{"formula": "Zr2MoRh3", "sg": "R-3m", "xc": "DFT (PBEsol)", "density of states within about 0.2 eV of the Fermi level [states/eV per atom]": 0.906}
{"formula": "Sb2GaP2As", "sg": "P3m1", "xc": "DFT-LDA", "density of states within about 0.2 eV of the Fermi level [states/eV per atom]": 0.213}
{"formula": "LaScNiO4", "sg": "No. 107", "case": "under an applied pressure of 6 GPa", "xc": "DFT (PBE)", "density of states within about 0.2 eV of the Fermi level [states/eV per atom]": 0.259, "spin polarisation near the Fermi level [%]": -61.82, "largest spin moment on one atom [μB]": 0.357}
{"formula": "Cr3SnP", "sg": "No. 113", "xc": "r2SCAN+rVV10", "remark": "doubtful", "density of states within about 0.2 eV of the Fermi level [states/eV per atom]": 0.453, "spin polarisation near the Fermi level [%]": 45.76, "largest spin moment on one atom [μB]": 3.095}
{"formula": "Nb3Ag", "sg": "Pm-3m", "xc": "DFT (PBEsol)", "density of states within about 0.2 eV of the Fermi level [states/eV per atom]": 1.267, "mean Fermi velocity [10⁵ m/s]": 3.836}
{"formula": "HfZrW2Re2", "sg": "Imm2", "xc": "DFT (PBEsol)", "density of states within about 0.2 eV of the Fermi level [states/eV per atom]": 0.639}
{"formula": "FeMoPPb", "sg": "No. 6", "xc": "revPBE", "density of states within about 0.2 eV of the Fermi level [states/eV per atom]": 0.533, "spin polarisation near the Fermi level [%]": -30.70, "largest spin moment on one atom [μB]": 1.137}
{"formula": "Ag4AsF", "sg": "No. 166", "case": "under an applied pressure of 10 GPa", "xc": "DFT (PBEsol)", "density of states within about 0.2 eV of the Fermi level [states/eV per atom]": 0.163}
{"formula": "V6PN2", "sg": "P-31m", "xc": "revTPSS", "density of states within about 0.2 eV of the Fermi level [states/eV per atom]": 0.680}
{"formula": "TiWCo4", "sg": "F-43m", "xc": "r2SCAN meta-GGA", "density of states within about 0.2 eV of the Fermi level [states/eV per atom]": 0.733, "spin polarisation near the Fermi level [%]": -14.38, "largest spin moment on one atom [μB]": 1.568}
{"formula": "PbNbCSn", "sg": "No. 160", "xc": "rVV10", "density of states within about 0.2 eV of the Fermi level [states/eV per atom]": 0.511, "mean Fermi velocity [10⁵ m/s]": 6.349}
{"formula": "cubic perovskite PbMoO3", "sg": "Pm-3m", "xc": "DFT (PBEsol)", "density of states within about 0.2 eV of the Fermi level [states/eV per atom]": 0.424}
{"formula": "TaWSe2Te2", "sg": "No. 156", "xc": "rev-vdW-DF2", "density of states within about 0.2 eV of the Fermi level [states/eV per atom]": 0.524}
{"formula": "TiSi", "sg": "Cmmm", "case": "+2% uniaxial strain along [001], other dimensions held", "xc": "revPBE", "density of states within about 0.2 eV of the Fermi level [states/eV per atom]": 0.566, "mean Fermi velocity [10⁵ m/s]": 4.651}
{"formula": "TiWAl", "sg": "No. 42", "xc": "DFT-LDA", "density of states within about 0.2 eV of the Fermi level [states/eV per atom]": 0.833}
{"formula": "Sr2CuWS6", "sg": "Fm-3m", "xc": "DFT (PBE)", "density of states within about 0.2 eV of the Fermi level [states/eV per atom]": 0.486}